When a Ga atom (bonded to 5 O; 3.82 Å from the defect) at an O vacancy (charge 0; the missing O was bonded to 2 In and 1 Ga; nearest metals Ga at 1.6 Å, In at 2.0 Å, In at 2.6 Å, In at 3.1 Å and In at 3.4 Å) in a-In-Ga-O (cation ratio In:Ga = 2:1) is calculated with DFT-r2SCAN (remark: such values missed their lab check; a learned potential made the glass), the ⁷¹Ga NMR quadrupolar coupling parameter C_Q is -9.7 MHz and the ηQ is 0.65.

We ran rev-vdW-DF2 on MoOCl4(ads) → MoCl4(ads) + O(ads) on Mo(110) at a CH3 precoverage of 7.1 nm⁻² (1.12 nm² of surface per periodic cell) (remark: this method missed its lab check on clean surfaces' barriers; the barrier may be too high, as the path starts above the reactants' lowest state; the layer rearranges into a higher form than its reference, and a lower one may exist; any barrier to entering the layer is left out) and found that its ETS relative to the gas-phase reactant is -2.22 eV.

When the band of the bend of CH bonded to two C and Ru (the 6th highest in wavenumber of 6 such; 3 modes per cell) at the reacting site after the step RuCp2 → Ru(C5H5)* + C5H5* on Al(111) with no preadsorbed species (cell covering 1.1 square nanometres) is calculated with r2SCAN+rVV10 (remark: not checked against measurements; the product may have lower forms), the absolute IR intensity A per cell (E-field perpendicular to the surface) is 55 km/mol.

We ran rev-vdW-DF2 on dissociation of adsorbed CH3CCH2 into CH3CCH* and H* on Al-terminated NiAl(100) (remark: this method missed its lab check) and found that its energy barrier for the surface reaction from the adsorbed initial state is 0.51 eV.

We ran r2SCAN ΔSCF on r2SCAN+rVV10 geometries on a C atom (in C2H6N; bonded to 3 H and N; one of 2 alike) of the adsorbed product of the step Sn(NMe2)4 → Sn(NMe2)3* + NMe2* on HfO2(-111) (monoclinic, clean surface) (adsorbed at a surface density of 0.76 × 10¹⁴ per cm²) (remark: not checked against measurements; the product may have lower forms) and found that its shift in C 1s binding energy from that of C bonded to 3 H and N in tetrakis(dimethylamido)tin(IV) vapour is -0.99 eV, its initial-state component of the C 1s chemical shift with respect to C with one N and 3 H neighbours in tetrakis(dimethylamido)tin(IV) vapour is 0.10 eV and its final-state (screening) part of the C 1s shift relative to C bonded to 3 H and N in gaseous Sn(NMe2)4 is -1.09 eV.

When Hf0.5Zr0.5O2 in the tetragonal P42/nmc structure with Pr replacing 6.25% of the cations, charge-balanced by vacancies on 1.56% of the O sites (zero stress, one Hf15Zr15Pr2O63 special quasirandom structure (SQS)) is calculated with r2SCAN+rVV10 (remark: not checked against measurements; the tetragonal cell is distorted, and is tetragonal only on average), the arithmetic mean of the Voigt and Reuss bulk moduli is 195 GPa and the GH is 57 GPa.

We ran HSE06-D3//r2SCAN+rVV10 on Ru(EtCp)2 adsorbed on bare Ge(100), with buckled dimers (p(2×2)) (molecularly adsorbed at 0.78 per nm²) (remark: the same calculation in r2SCAN+rVV10 missed its lab check; partly dissociated, with a bond stretched by over 18%) and found that its binding energy to the surface (negative if bound) is -1.38 eV.

When the elementary step HfBr4* → HfBr3* + Br* on the Si-terminated (210) surface of HfSi (cell with b < c < a) is calculated with r2SCAN+rVV10//rev-vdW-DF2 (remark: the same calculation in rev-vdW-DF2 missed its lab check), the energy barrier for the surface reaction from the adsorbed initial state is 0.45 eV and the ETS relative to the gas-phase reactant is -2.51 eV.

We ran r2SCAN+rVV10 on wurtzite GaN with Mg on 8.33% of the cation sites and Si on 8.33% of the cation sites ((0001) film at +2% biaxial strain, one quasi-random Ga40Mg4Si4N48 cell, uniform polarization reversal through the layered hexagonal structure) (remark: not checked against measurements) and found that its barrier height for polarization switching is 444.7 meV per formula unit, its E_reversed − E_initial (dopants fixed in place) is 2.1 meV per formula unit and its Ps = ΔP/2 along the c axis is 127.3 μC/cm².

We ran DFT-r2SCAN on Mo diffusion via vacancies in zirconium disilicide [Cmcm] (Zr-site substitution with a V_Zr partner, c < a < b setting) (remark: not checked against measurements) and found that its binding energy of the solute–vacancy pair (positive values mean binding) is 0.38 eV.

We ran G0W0@ωB97X-D3(BJ)//ωB97X-D3(BJ) on gaseous SiCl2(PH3) (name: dichloro(phosphine)silicon) and found that its ionisation energy of occupied level 1, counted from the highest, degenerate levels grouped is 8.7 eV, its ionisation energy of occupied level 2, counted from the highest, degenerate levels grouped is 11.0 eV, its ionisation energy of occupied level 3, counted from the highest, degenerate levels grouped is 11.5 eV, its ionisation energy of occupied level 4, counted from the highest, degenerate levels grouped is 12.3 eV, its ionisation energy of occupied level 5, counted from the highest, degenerate levels grouped is 13.1 eV and its ionisation energy of occupied level 6, counted from the highest, degenerate levels grouped is 13.2 eV.

We ran optB86b-vdW on r2SCAN geometries on Fe diffusion via vacancies in rhodium aluminide [Pm-3m] (replacing aluminum, with an aluminum-site vacancy as its partner) (remark: not checked against measurements) and found that its binding energy of the solute–vacancy pair (positive values mean binding) is -0.05 eV.

When an O atom (bonded to 3 Ga; 2.43 Å from the defect) at interstitial H (charge +1; as a hydroxyl; nearest metals Ga at 2.4 Å, Ga at 2.4 Å, Ga at 2.8 Å, Ga at 3.0 Å and Ga at 3.1 Å) in a-Ga-Zn-O (cation ratio Ga:Zn = 5:1) is calculated with DFT-r2SCAN (remark: such values missed their lab check; a learned potential made the glass), the nuclear quadrupole coupling constant C_Q of ¹⁷O is 4.37 MHz and the ηQ is 0.22.

We ran ωB97M-V//ωB97X-D3(BJ) on the reactant complex of the gas-phase reaction Ti(N(CH3)2)4 + SiH3NHSiH3 → Ti(N(SiH3)2)(N(CH3)2)3 + HN(CH3)2 (singlet; second reactant: a molecular model of an imide bridge; surface modeled: silicon nitride) (remark: not checked against measurements) and found that its enthalpy at 298 K with respect to the infinitely separated reactants is -29.8 kJ/mol.

We ran r2SCAN+rVV10 on the band of the Hf-O stretch of O bonded to two Al and Hf (mixed with the Al-O stretch of O bonded to two Al and Hf; one mode per cell) at the reacting site after the step O-H* + HfCl4 → O-HfCl3* + HCl on surface-hydroxylated α-Al2O3(0001) with bridge-bonded OH at an areal density of 15.3 nm⁻² (cell covering 1.4 square nanometres) (remark: the product may have lower forms) and found that its average bond length for the stretching mode is 1.979 Å, its Cartesian harmonic force constant k coupling the two atoms along their bond is 14.5 eV/Å² and its relative contribution of the named vibration to the band is 48 %.

When a C atom (in C8H20N2Si; bonded to 3 C and N; C-C 1.52 to 1.53 Å, C-N 1.52 Å) of reacted SiH2(NHtBu)2 (split into C8H20N2Si (on O and Ru) and 2 × H (on Ru)) on Ru(0001) with one hcp-bound O atom per four top-layer Ru atoms (2×2 periodicity) (adsorbed at a surface density of 0.57 × 10¹⁴ per cm²) is calculated with PBEsol ΔSCF on r2SCAN+rVV10 geometries (remark: its lab check passed, but had no case like this; other products may be lower), the C 1s core-level binding energy relative to EF (calibrated against one experimental peak) is 285.96 eV.

We ran LC-ωPBE-D3(BJ)/SMD//B3LYP-D4 on the Si–N scission of a water-solvated silicon nitride cluster (Si(OH)3-NHSi(NH2)3) by HF in combination with the H3O⁺ cation (reactants plus 3 explicit H2O, preformed etchant complex conc. 1 M, associative mechanism) (remark: this method missed its lab check; ωB97M-V's Si-N barriers are far below those from measured etch rates) and found that its Δ‡G at 25 °C (greatest increase from the reactants or any preceding local minimum) is 37.4 kJ/mol and its lg(k/s⁻¹) per bond from Eyring theory at 25 °C and c(preassociated etchant) = 1 mol/L is 6.2.

When H(i) diffusion in nickel disilicide [Fm-3m] (in H2 at 1 bar, quantum tunnelling not included, treated as a dilute solid solution with no compound phases) is calculated with RPBE + harmonic transition-state theory on rescaled r2SCAN geometries and vibrations (remark: not checked against measurements; reaching this path from the most stable site may cost more), the common logarithm of the permeability coefficient in atoms per metre per second at 100 °C is -4.2, the common logarithm of the permeability coefficient in atoms per metre per second at 400 °C is 6.2 and the common logarithm of the permeability coefficient in atoms per metre per second at 800 °C is 11.1.

When the Si-N cleavage reaction in silicon nitride wet etching by aqueous NH2O⁻ (model cluster SiF3-NHSiH3) (plus 3 explicit H2O, etchant conc. 1 M, proceeding associatively) is calculated with ωB97M-V/C-PCM//B3LYP-D4 (remark: this method missed its lab check), the ΔG(separated reactants → transition state 2) for forming the Si–O bond at 25 °C is -23.9 kJ/mol.

When a single C adatom on monolayer h-BN is calculated with rev-vdW-DF2 (remark: not checked against measurements; the adatom is metastable, as it's lower once it enters or rearranges the surface), the adsorption energy relative to the free atom (negative = bound) is -1.164 eV.

When an N atom (in C4H10N; bonded to 2 C, and to Ti of the surface) of the adsorbed product of the step Ta(NtBu)(NEt2)3 → Ta(NtBu)(NEt2)2* + NEt2* on clean (100)-oriented TiN surface (adsorbed at a surface density of 0.86 × 10¹⁴ per cm²) is calculated with r2SCAN+rVV10 (remark: the product may have lower forms), the internuclear distance of the nitrogen-carbon bond is 1.45 Å, the adsorbate–surface N–Ti bond length is 2.00 Å and the z coordinate relative to the highest non-hydrogen atom of the slab without adsorbate is 2.2 Å.

When an In dangling bond with two As and one O back bonds near the interface between Al2O3 and In-terminated InAs(001) (0.7 Å into the InAs from interface 2, the lower cation-terminated (001) face of InAs against Al2O3, total charge +1, reaction: In-H + H on an anion → bare In + H2) is calculated with r2SCAN + harmonic transition-state theory (remark: one path at one site in one model; only H's modes are counted, with one too many at the saddle; no tunnelling; not checked against measurements), the deuterium kinetic isotope effect (kH/kD) on the forward rate constant at 125 °C is 1.6 and the deuterium kinetic isotope effect (kH/kD) on the forward rate constant at 400 °C is 1.2.

We ran RPBE//r2SCAN+rVV10 on the reaction Cd* + 2 F* + 2 Sn(acac)2(g) → Cd vacancy + Cd(acac)2(g) + 2 SnF(acac)(g) at a top Cd atom (originally bonded to 7 F) on CdF2(111) (simulation cell with a 1.50 nm² cross-section parallel to the surface) (remark: r2SCAN+rVV10 missed its lab check on which materials etch) and found that its overall reaction energy per atom removed is 0.96 eV.

We ran binary-encounter-Bethe (BEB) theory on G0W0 levels//ωB97X-D3(BJ) on gaseous NbBr5 (name: niobium pentabromide) (remark: not checked against measurements) and found that its maximum total electron-impact ionization cross section is 26.3 Å² and its electron energy at the ionization cross section maximum is 61 eV.